Simulation summary

transition-state theory on r2SCAN+rVV10 predicts that the reaction O-AlMe2* + H2O → O-AlMe(OH)* + CH4 (co-reactant's ligand exchange; following O-H* + AlMe3 → O-AlMe2* + CH4; the grafted Al is bonded to one O and one OH of the surface) on amorphous InGaZnO₄ surface with an OH density of 6.9 nm⁻² (in-plane supercell area 1.16 nm²) (remark: this method missed its lab check on barriers; one patch of a glass that a learned potential made; other bonds change too; the barrier may be largely the molecule's release from another site) has a log10 of the rate of crossing the barrier in s⁻¹ (from the gas at 1 Torr, per free site, 200 °C) of 2.5, a log10 of the rate of crossing the barrier in s⁻¹ (from the gas at 1 Torr, per free site, 300 °C) of 2.3, a log10 of the rate of crossing the barrier in s⁻¹ (from the gas at 1 Torr, per free site, 400 °C) of 2.1, a log10 of the rate constant of crossing the barrier in s⁻¹ (from the adsorbed state, 100 °C) of 2.7, a log10 of the rate constant of crossing the barrier in s⁻¹ (from the adsorbed state, 200 °C) of 4.8 and a log10 of the rate constant of crossing the barrier in s⁻¹ (from the adsorbed state, 300 °C) of 6.1.
transition-state theory on RPBE//r2SCAN+rVV10 predicts that the reaction SiH2Cl2(g) → SiHCl2* + H* (dissociative adsorption) at the two atoms of one dimer (bare Si and bare Si) on 2×1-reconstructed Si(001), otherwise Cl-terminated (in-plane supercell area 2.36 nm²) (remark: r2SCAN+rVV10 missed its lab check on barriers) has a log10 of the rate of crossing the barrier in s⁻¹ (from the gas at 1 Torr, per free site, 400 °C) of -3.5, a log10 of the rate of crossing the barrier in s⁻¹ (from the gas at 1 Torr, per free site, 600 °C) of -2.4, a log10 of the rate of crossing the barrier in s⁻¹ (from the gas at 1 Torr, per free site, 800 °C) of -1.6 and a log10 of the rate of crossing the barrier in s⁻¹ (from the gas at 1 Torr, per free site, 1000 °C) of -1.1.
transition-state theory on HSE06-D3(BJ)//r2SCAN+rVV10 gives the reaction O-AlMeCl* + H2O → O-AlCl(OH)* + CH4 (co-reactant's ligand exchange; following O-H* + AlMe2Cl → O-AlMeCl* + CH4; the grafted Al is bonded to one O and two OH of the surface) on hydroxylated α-Al2O3(0001), with 15.3 bridging OH per nm² (1.37 nm² cell) (remark: r2SCAN+rVV10 missed its lab check on barriers) a log10 of the rate of crossing the barrier in s⁻¹ (from the gas at 1 Torr, per free site, 100 °C) of 0.6, a log10 of the rate of crossing the barrier in s⁻¹ (from the gas at 1 Torr, per free site, 200 °C) of 0.8, a log10 of the rate of crossing the barrier in s⁻¹ (from the gas at 1 Torr, per free site, 300 °C) of 1.0, a log10 of the rate of crossing the barrier in s⁻¹ (from the gas at 1 Torr, per free site, 400 °C) of 1.1, a log10 of the rate constant of crossing the barrier in s⁻¹ (from the adsorbed state, 100 °C) of 3.2 and a log10 of the rate constant of crossing the barrier in s⁻¹ (from the adsorbed state, 200 °C) of 5.1.
transition-state theory on rev-vdW-DF2//r2SCAN+rVV10 predicts that the etch step (*N)2(*NH)SiCl + H2O(g) → (*N)2(*NH)Si(OH) + HCl(g) (H2O replacing Cl) on (0001)-oriented β-Si₃N₄ capped with Cl and NH at respective areal densities of 6.0 and 6.0 per nm² (A_cell = 1.50 nm²) (remark: r2SCAN+rVV10 missed its lab check on barriers) has a log10 of the rate of crossing the barrier in s⁻¹ (from the gas at 1 Torr, per free site, 25 °C) of -17.9, a log10 of the rate of crossing the barrier in s⁻¹ (from the gas at 1 Torr, per free site, 250 °C) of -9.5, a log10 of the rate of crossing the barrier in s⁻¹ (from the gas at 1 Torr, per free site, 600 °C) of -5.0 and a log10 of the rate constant of crossing the barrier in s⁻¹ (from the adsorbed state, 25 °C) of -11.4.
transition-state theory on rev-vdW-DF2//r2SCAN+rVV10 gives the etch step (*O)3SiH + HCl(g) → (*O)2SiHCl + *OH (HCl breaking the Si-O back bond) on α-cristobalite SiO2(101) with 4.9 Si-H per nm² (A_cell = 1.63 nm²) (remark: r2SCAN+rVV10 missed its lab check on barriers) a log10 of the rate of crossing the barrier in s⁻¹ (from the gas at 1 Torr, per free site, 25 °C) of -16.1, a log10 of the rate of crossing the barrier in s⁻¹ (from the gas at 1 Torr, per free site, 250 °C) of -8.2, a log10 of the rate of crossing the barrier in s⁻¹ (from the gas at 1 Torr, per free site, 600 °C) of -4.0, a log10 of the rate constant of crossing the barrier in s⁻¹ (from the adsorbed state, 25 °C) of -10.5 and a log10 of the rate constant of crossing the barrier in s⁻¹ (from the adsorbed state, 250 °C) of -1.1.
transition-state theory on r2SCAN+rVV10 predicts that the reaction Ge-H* + MoO2Cl2 → Ge-Cl* + MoHO2Cl (ligand's swap with surface hydrogen) on H-terminated Ge(100)-(2×1) with one H per dimer atom (in-plane supercell area 1.28 nm²) (remark: not checked against measurements; the products lie above the transition state) has a log10 of the rate of crossing the barrier in s⁻¹ (from the gas at 1 Torr, per free site, 100 °C) of -5.6, a log10 of the rate of crossing the barrier in s⁻¹ (from the gas at 1 Torr, per free site, 200 °C) of -4.3, a log10 of the rate of crossing the barrier in s⁻¹ (from the gas at 1 Torr, per free site, 300 °C) of -3.4, a log10 of the rate of crossing the barrier in s⁻¹ (from the gas at 1 Torr, per free site, 400 °C) of -2.7, a log10 of the rate constant of crossing the barrier in s⁻¹ (from the adsorbed state, 100 °C) of 0.5 and a log10 of the rate constant of crossing the barrier in s⁻¹ (from the adsorbed state, 200 °C) of 3.0.
transition-state theory on RPBE//r2SCAN+rVV10 predicts that the reaction SiH2Cl2(g) → SiHCl2* + H* (dissociative adsorption) at the two atoms of one dimer (bare Si and bare Si) on clean Si₀.₂₅Ge₀.₇₅(001)-(2×1) at the in-plane lattice constant of Si (−3.0% strain) (in-plane supercell area 2.36 nm²) (remark: r2SCAN+rVV10 missed its lab check on barriers; one random arrangement of the alloy) has a log10 of the rate of crossing the barrier in s⁻¹ (from the gas at 1 Torr, per free site, 300 °C) of -3.3, a log10 of the rate of crossing the barrier in s⁻¹ (from the gas at 1 Torr, per free site, 400 °C) of -2.6 and a log10 of the rate of crossing the barrier in s⁻¹ (from the gas at 1 Torr, per free site, 500 °C) of -2.1.
transition-state theory on HSE06-D3(BJ)//r2SCAN+rVV10 predicts that the reaction H(g) + Cl* → HCl(g) (abstraction by a radical) at a surface Ge atom next to Ge on Cl-covered Si(001)-2×1 (2.36 nm² cell) (remark: r2SCAN+rVV10 missed its lab check on barriers) has a log10 of the rate of crossing the barrier in s⁻¹ (from the gas at 1 Torr, per free site, 400 °C) of 5.0, a log10 of the rate of crossing the barrier in s⁻¹ (from the gas at 1 Torr, per free site, 600 °C) of 5.3 and a log10 of the rate of crossing the barrier in s⁻¹ (from the gas at 1 Torr, per free site, 800 °C) of 5.5.
transition-state theory on rev-vdW-DF2//r2SCAN+rVV10 gives the reaction SiCl4(g) → SiCl3* + Cl* (dissociative adsorption; SiCl3 goes to the C atom and Cl to the Si atom) at an atom of a step's edge and the lower terrace's nearest (bare Si and bare C) on otherwise H-terminated 4H-SiC(000-1) with bilayer steps (in-plane supercell area 2.62 nm²) (remark: r2SCAN+rVV10 missed its lab check on barriers) a log10 of the rate of crossing the barrier in s⁻¹ (from the gas at 1 Torr, per free site, 1100 °C) of 1.0, a log10 of the rate of crossing the barrier in s⁻¹ (from the gas at 1 Torr, per free site, 1350 °C) of 1.1, a log10 of the rate of crossing the barrier in s⁻¹ (from the gas at 1 Torr, per free site, 1600 °C) of 1.2 and a log10 of the rate constant of crossing the barrier in s⁻¹ (from the adsorbed state, 1100 °C) of 10.0.
transition-state theory on RPBE//r2SCAN+rVV10 gives the etch step CHF3(g) → CHF2 (on 1 O) + F (on 2 In) (CHF3 breaking its C-F bond) on adsorbate-free bixbyite In₂O₃(111) (A_cell = 1.78 nm²) (remark: not checked against measurements) a log10 of the rate of crossing the barrier in s⁻¹ (from the gas at 1 Torr, per free site, 25 °C) of -26.9, a log10 of the rate of crossing the barrier in s⁻¹ (from the gas at 1 Torr, per free site, 250 °C) of -14.1 and a log10 of the rate of crossing the barrier in s⁻¹ (from the gas at 1 Torr, per free site, 600 °C) of -6.9.
transition-state theory on r2SCAN+rVV10 predicts that the reaction AsH3(g) → AsH2* + H* (dissociative adsorption) at the two atoms of one dimer (bare Si and bare Si) on clean Si0.75Ge0.25(001)-2×1 (2.41 nm² cell) (remark: this method missed its lab check on barriers; one random arrangement of the alloy) has a log10 of the rate of crossing the barrier in s⁻¹ (from the gas at 1 Torr, per free site, 600 °C) of 4.3, a log10 of the rate of crossing the barrier in s⁻¹ (from the gas at 1 Torr, per free site, 800 °C) of 4.1, a log10 of the rate of crossing the barrier in s⁻¹ (from the gas at 1 Torr, per free site, 1000 °C) of 3.9, a log10 of the rate constant of crossing the barrier in s⁻¹ (from the adsorbed state, 400 °C) of 8.5, a log10 of the rate constant of crossing the barrier in s⁻¹ (from the adsorbed state, 600 °C) of 9.4 and a log10 of the rate constant of crossing the barrier in s⁻¹ (from the adsorbed state, 800 °C) of 10.0.